Calculations on rhombohedral In₂S₃ [R3̄, #148] (at a temperature of 300 K) with r2SCAN yield a lattice thermal conductivity along the a axis within a single 100 nm grain of 1.5 W/mK, a phonon thermal conductivity in the b direction inside one 100 nm grain of 1.5 W/mK and a grain-interior phonon thermal conductivity parallel to c at 100 nm grain size of 1.2 W/mK.
With r2SCAN+U, we obtain for ε-Fe₂O₃ (at a temperature of 300 K) a lattice thermal conductivity along the a axis within a single 100 nm grain of 3.8 W/mK, a phonon thermal conductivity in the b direction inside one 100 nm grain of 2.8 W/mK and a grain-interior phonon thermal conductivity parallel to c at 100 nm grain size of 2.5 W/mK.
With r2SCAN, we obtain for BiPtScO6 [P42nm] (at 300 K) a lattice thermal conductivity along the a axis within a single 100 nm grain of 7.4 W/mK, a phonon thermal conductivity in the b direction inside one 100 nm grain of 7.4 W/mK and a grain-interior phonon thermal conductivity parallel to c at 100 nm grain size of 6.6 W/mK.
With r2SCAN, we obtain for rhombohedral Ga₂(SeO₄)₃ [R3̄, #148] (at a temperature of 300 K) a lattice thermal conductivity along the a axis within a single 100 nm grain of 1.3 W/mK, a phonon thermal conductivity in the b direction inside one 100 nm grain of 1.3 W/mK and a grain-interior phonon thermal conductivity parallel to c at 100 nm grain size of 1.3 W/mK.
Calculations on trigonal WMo₃Te₂Se₂S₄ [P3m1, #156] (at a temperature of 300 K) with r2SCAN+rVV10 (remark: metallic, and in good metals electrons carry most of the heat; the lattice part leaves out scattering by electrons, so may be too high) yield a lattice thermal conductivity along the a axis within a single 100 nm grain of 25 W/mK, a phonon thermal conductivity in the b direction inside one 100 nm grain of 25 W/mK and a grain-interior phonon thermal conductivity parallel to c at 100 nm grain size of 0.28 W/mK.
With r2SCAN, we obtain for monoclinic AgIrF₅ [C2/c, #15] (at a temperature of 300 K) a lattice thermal conductivity along the a axis within a single 100 nm grain of 1.1 W/mK, a phonon thermal conductivity in the b direction inside one 100 nm grain of 0.39 W/mK and a grain-interior phonon thermal conductivity parallel to c at 100 nm grain size of 0.83 W/mK.
Calculations on orthorhombic PtCr₂O₆ [Pnnm, #58] (at a temperature of 300 K) with r2SCAN+U yield a lattice thermal conductivity along the a axis within a single 100 nm grain of 7.8 W/mK, a phonon thermal conductivity in the b direction inside one 100 nm grain of 18 W/mK and a grain-interior phonon thermal conductivity parallel to c at 100 nm grain size of 13 W/mK.
With r2SCAN+U, we obtain for MnZrSnO6 [P42nm] (at 600 K) a lattice thermal conductivity along the a axis within a single 100 nm grain of 5.5 W/mK, a phonon thermal conductivity in the b direction inside one 100 nm grain of 5.5 W/mK and a grain-interior phonon thermal conductivity parallel to c at 100 nm grain size of 5.0 W/mK.
Calculations on triclinic Cu₃(PO₄)₂ [P1̄, #2] (at a temperature of 600 K) with r2SCAN yield a lattice thermal conductivity along the a axis within a single 100 nm grain of 2.7 W/mK, a phonon thermal conductivity in the b direction inside one 100 nm grain of 1.6 W/mK and a grain-interior phonon thermal conductivity parallel to c at 100 nm grain size of 2.8 W/mK.
With r2SCAN, we obtain for hexagonal BaGa(BO₃)F₂ [P6₃/m, #176] (at a temperature of 600 K) a lattice thermal conductivity along the a axis within a single 100 nm grain of 1.3 W/mK, a phonon thermal conductivity in the b direction inside one 100 nm grain of 1.3 W/mK and a grain-interior phonon thermal conductivity parallel to c at 100 nm grain size of 1.1 W/mK.
Calculations on tetragonal Ag₂MnAlTe₄ [I4̄, #82] (at a temperature of 300 K) with r2SCAN+rVV10 (remark: metallic, and in good metals electrons carry most of the heat; the lattice part leaves out scattering by electrons, so may be too high) yield a lattice thermal conductivity along the a axis within a single 100 nm grain of 1.0 W/mK, a phonon thermal conductivity in the b direction inside one 100 nm grain of 1.0 W/mK and a grain-interior phonon thermal conductivity parallel to c at 100 nm grain size of 1.0 W/mK.
With r2SCAN+rVV10, we obtain for rhombohedral ZrNCl [R3̄m, #166] (at a temperature of 300 K) a lattice thermal conductivity along the a axis within a single 100 nm grain of 13 W/mK, a phonon thermal conductivity in the b direction inside one 100 nm grain of 13 W/mK and a grain-interior phonon thermal conductivity parallel to c at 100 nm grain size of 0.84 W/mK.
Calculations on rhombohedral NiSnO₃ [R3c, #161] (at a temperature of 300 K) with r2SCAN+U yield a lattice thermal conductivity along the a axis within a single 100 nm grain of 9.0 W/mK, a phonon thermal conductivity in the b direction inside one 100 nm grain of 9.0 W/mK and a grain-interior phonon thermal conductivity parallel to c at 100 nm grain size of 9.8 W/mK.
With r2SCAN+U, we obtain for hexagonal Ca₂Mo₃O₈ [P6₃mc, #186] (at a temperature of 300 K) a lattice thermal conductivity along the a axis within a single 100 nm grain of 5.0 W/mK, a phonon thermal conductivity in the b direction inside one 100 nm grain of 5.0 W/mK and a grain-interior phonon thermal conductivity parallel to c at 100 nm grain size of 2.9 W/mK.
With r2SCAN, we obtain for Y2Be2SiO7 [P-421m] (at 300 K) a lattice thermal conductivity along the a axis within a single 100 nm grain of 4.8 W/mK, a phonon thermal conductivity in the b direction inside one 100 nm grain of 4.8 W/mK and a grain-interior phonon thermal conductivity parallel to c at 100 nm grain size of 4.2 W/mK.
Calculations on rhombohedral NaAcPo₂ [R3̄m, #166] (at a temperature of 300 K) with r2SCAN+rVV10 yield a lattice thermal conductivity along the a axis within a single 100 nm grain of 1.3 W/mK, a phonon thermal conductivity in the b direction inside one 100 nm grain of 1.3 W/mK and a grain-interior phonon thermal conductivity parallel to c at 100 nm grain size of 0.56 W/mK.
Calculations on trigonal SrPdWO₆ [P312, #149] (at a temperature of 300 K) with r2SCAN yield a lattice thermal conductivity along the a axis within a single 100 nm grain of 4.0 W/mK, a phonon thermal conductivity in the b direction inside one 100 nm grain of 4.0 W/mK and a grain-interior phonon thermal conductivity parallel to c at 100 nm grain size of 2.2 W/mK.
With r2SCAN+rVV10, we obtain for trigonal Ba₃Ag₂Zn₂P₄ [P3̄m1, #164] (at a temperature of 300 K) a lattice thermal conductivity along the a axis within a single 100 nm grain of 2.0 W/mK, a phonon thermal conductivity in the b direction inside one 100 nm grain of 2.0 W/mK and a grain-interior phonon thermal conductivity parallel to c at 100 nm grain size of 1.3 W/mK.
Calculations on orthorhombic Y₃NbO₇ [C222₁, #20] (at a temperature of 300 K) with r2SCAN yield a lattice thermal conductivity along the a axis within a single 100 nm grain of 1.7 W/mK, a phonon thermal conductivity in the b direction inside one 100 nm grain of 1.8 W/mK and a grain-interior phonon thermal conductivity parallel to c at 100 nm grain size of 2.3 W/mK.
With r2SCAN, we obtain for orthorhombic CaMg₂Ti₂O₇ [Cmc2₁, #36] (at a temperature of 600 K) a lattice thermal conductivity along the a axis within a single 100 nm grain of 2.3 W/mK, a phonon thermal conductivity in the b direction inside one 100 nm grain of 2.8 W/mK and a grain-interior phonon thermal conductivity parallel to c at 100 nm grain size of 2.5 W/mK.
Calculations on CuIn5Se8 [P-42m] (at 600 K) with r2SCAN+rVV10 yield a lattice thermal conductivity along the a axis within a single 100 nm grain of 1.2 W/mK, a phonon thermal conductivity in the b direction inside one 100 nm grain of 1.2 W/mK and a grain-interior phonon thermal conductivity parallel to c at 100 nm grain size of 0.91 W/mK.
Calculations on orthorhombic Co₂Ge [Pnma, #62] (at a temperature of 300 K) with r2SCAN (remark: metallic, and in good metals electrons carry most of the heat; the lattice part leaves out scattering by electrons, so may be too high) yield a lattice thermal conductivity along the a axis within a single 100 nm grain of 2.7 W/mK, a phonon thermal conductivity in the b direction inside one 100 nm grain of 4.3 W/mK and a grain-interior phonon thermal conductivity parallel to c at 100 nm grain size of 3.5 W/mK.
Calculations on 6H-Ba₃Cr₂MoO₉ (at a temperature of 600 K) with r2SCAN+U yield a lattice thermal conductivity along the a axis within a single 100 nm grain of 2.4 W/mK, a phonon thermal conductivity in the b direction inside one 100 nm grain of 2.4 W/mK and a grain-interior phonon thermal conductivity parallel to c at 100 nm grain size of 2.8 W/mK.
With r2SCAN+U, we obtain for monoclinic BaMnB₂O₅ [P2₁/c, #14] (at a temperature of 300 K) a lattice thermal conductivity along the a axis within a single 100 nm grain of 1.8 W/mK, a phonon thermal conductivity in the b direction inside one 100 nm grain of 1.8 W/mK and a grain-interior phonon thermal conductivity parallel to c at 100 nm grain size of 1.8 W/mK.
With r2SCAN+U, we obtain for orthorhombic FeSO₄ [Pnma, #62] (at a temperature of 300 K) a lattice thermal conductivity along the a axis within a single 100 nm grain of 2.3 W/mK, a phonon thermal conductivity in the b direction inside one 100 nm grain of 2.0 W/mK and a grain-interior phonon thermal conductivity parallel to c at 100 nm grain size of 1.9 W/mK.
Calculations on monoclinic Ca₂ScNbO₆ [P2₁/c, #14] (at a temperature of 300 K) with r2SCAN yield a lattice thermal conductivity along the a axis within a single 100 nm grain of 3.8 W/mK, a phonon thermal conductivity in the b direction inside one 100 nm grain of 3.7 W/mK and a grain-interior phonon thermal conductivity parallel to c at 100 nm grain size of 4.0 W/mK.
Calculations on trigonal BaSiTeO₆ [P3̄1c, #163] (at a temperature of 300 K) with r2SCAN yield a lattice thermal conductivity along the a axis within a single 100 nm grain of 7.5 W/mK, a phonon thermal conductivity in the b direction inside one 100 nm grain of 7.5 W/mK and a grain-interior phonon thermal conductivity parallel to c at 100 nm grain size of 3.0 W/mK.
With r2SCAN, we obtain for monoclinic Sm₂(CN₂)₃ [C2/m, #12] (at a temperature of 300 K) a lattice thermal conductivity along the a axis within a single 100 nm grain of 3.7 W/mK, a phonon thermal conductivity in the b direction inside one 100 nm grain of 4.4 W/mK and a grain-interior phonon thermal conductivity parallel to c at 100 nm grain size of 7.6 W/mK.
Calculations on monoclinic Ag₂In₂Te₃S [C2, #5] (at a temperature of 300 K) with r2SCAN+rVV10 yield a lattice thermal conductivity along the a axis within a single 100 nm grain of 0.63 W/mK, a phonon thermal conductivity in the b direction inside one 100 nm grain of 0.61 W/mK and a grain-interior phonon thermal conductivity parallel to c at 100 nm grain size of 0.56 W/mK.
Calculations on rhombohedral AuIrS₂ [R3̄m, #166] (at a temperature of 600 K) with r2SCAN yield a lattice thermal conductivity along the a axis within a single 100 nm grain of 9.3 W/mK, a phonon thermal conductivity in the b direction inside one 100 nm grain of 9.3 W/mK and a grain-interior phonon thermal conductivity parallel to c at 100 nm grain size of 8.4 W/mK.
Calculations on orthorhombic La₃VO₆ [Cmc2₁, #36] (at a temperature of 600 K) with r2SCAN+U yield a lattice thermal conductivity along the a axis within a single 100 nm grain of 1.4 W/mK, a phonon thermal conductivity in the b direction inside one 100 nm grain of 1.2 W/mK and a grain-interior phonon thermal conductivity parallel to c at 100 nm grain size of 1.7 W/mK.
Calculations on Co4Nb2O9 [P-3c1] (at 300 K) with r2SCAN+U yield a lattice thermal conductivity along the a axis within a single 100 nm grain of 3.5 W/mK, a phonon thermal conductivity in the b direction inside one 100 nm grain of 3.5 W/mK and a grain-interior phonon thermal conductivity parallel to c at 100 nm grain size of 3.1 W/mK.